| Formula | Symmetry | System | Theory | Remark | Result |
|---|---|---|---|---|---|
| Na5GdMo4O16 | I41/a | - | r2SCAN meta-GGA | - | Na-projected ⟨ω_ph⟩ 182 1/cm; Gd-projected ⟨ω_ph⟩ 131 1/cm; Mo-projected ⟨ω_ph⟩ 289 1/cm; O-projected ⟨ω_ph⟩ 435 1/cm |
| MgB4 | Pnma | - | r2SCAN meta-GGA | - | temperature coefficient of the valence band edge at 300 K (fixed lattice) -0.01 meV/K; zero-point renormalization of the valence band maximum at fixed lattice parameters 4 meV; VBM renormalization at 300 K without thermal expansion 2 meV |
| Sr2PtTiO6 | I4/m | electrons | r2SCAN with spin–orbit coupling | The undoped crystal's own electrons and holes change the coefficient by 10 μV/K or more up to 10¹⁸ per cm³ at 900 K, and the second set's often at heavier doping and lower temperature too. Those values hang on the gap, and on giving electrons and holes the same relaxation time. r2SCAN usually makes a gap too narrow. HSE06 gives these bands a gap of 2.48 eV | Seebeck coefficient S at T = 300 K and doping concentration 1e+18 cm⁻³ -541 μV K⁻¹; Seebeck coefficient S at T = 300 K and doping concentration 1e+19 cm⁻³ -344 μV K⁻¹; Seebeck coefficient S at T = 300 K and doping concentration 1e+20 cm⁻³ -159 μV K⁻¹; Seebeck coefficient S at T = 300 K and doping concentration 1e+21 cm⁻³ -58 μV K⁻¹ |
| CdZn3Se4 | Amm2 | - | r2SCAN+rVV10 and r2SCAN | signs depend on the cell's orientation | e15 coefficient -0.11 C/m2; e24 coefficient 0.10 C/m2; e31 coefficient -0.08 C/m2; e32 coefficient 0.08 C/m2; e33 coefficient -0.02 C/m2 |
| trigonal Te | P3121 | at 300 K | r2SCAN+rVV10 | - | median group velocity of heat-carrying phonons along the direction of highest thermal conductivity 1.4 km/s; median lifetime of the phonons responsible for heat conduction along the easiest heat-flow direction 17 ps |
| SrGeOS2 | P212121 | at 300 K | r2SCAN meta-GGA | - | lattice thermal conductivity κ_L 1.4 W/(m K); κ_L (isotopically pure) 1.4 W/(m K); lattice thermal conductivity κ_L for 100 nm grains 1.1 W/(m K); thermal diffusivity due to phonons 0.93 mm²/s; C_V/V 1.52 MJ/(m³ K); specific-heat-weighted anharmonic phonon linewidth in percent of frequency 2.8 |
| Sr2SnO4 (strontium orthostannate) | Pbam | at 300 K | r2SCAN meta-GGA | - | κ_L along a in a single 100 nm grain 4.2 W/(m K); lattice thermal conductivity κ_L of an individual 100 nm crystallite along the b axis 4.7 W/(m K); intragranular κ_lat along the c axis (grain size 100 nm) 7.5 W/(m K) |
| ZnAlVO4 | Imma | - | r2SCAN+U and HSE06 | - | static k value 9.9 |